Calculated properties

DFT-PBEsol gives Cd₄SeTe₃ [P3m1] ((0001) in-plane biaxial strain of +2%) a conduction-band effective mass of 0.05 m₀.

DFT-PBEsol predicts that Pb₂HfZrO₆ [I4mm] (pressurized to 5 GPa) has a computed minimum vertical band gap of 2.551 eV.

TPSS gives LaScTa₂O₈ [P2] (remark: doubtful: it includes the strain energy of another functional's geometry) a ΔHf of -3.19 eV/atom.

DFT-PBEsol gives AgS [F-43m] a density of states within about 0.2 eV of the Fermi energy of 0.858 states/eV per atom, a mean carrier speed at the Fermi energy of 4.959 10⁵ m/s, a GH of 4.72 GPa, a Young's modulus (Voigt–Reuss–Hill average) of 13.87 GPa, an elastic constant C11 of 75.16 GPa and an elastic constant C12 of 71.45 GPa.